Computed values

Calculations on palladium at the copper position (PdCu) (site 3 of 3) in AlCu4Sr2Ge3 (space group C222) (1 in every 12 substituted) with r²SCAN yield an energy of substitution of -1.1 eV.

Calculations on a (0001) film of Ti3Mo2 (about 9 Å thick ({111} on the underlying cubic axes)) with HSE12s yield a calculated energy band gap of 0.0 eV.

With WC, we obtain for the (11-20) facet of Hf2CN4 (space group P-3m1) (8.8 Å thin film) a VBM depth below vacuum of 5.0 eV.

With r²SCAN, we obtain for carbon at the hydrogen position (CH) in a sheet of LuHCl (1 in every 8 substituted) a lattice parameter a of 3.679 Å, a thickness excluding van der Waals radii of 6.104 Å, an avg. dopant–NN distance (4 neighbors) of 2.152 Å and a per-atom area change ΔA/A_0 of 3.009 %.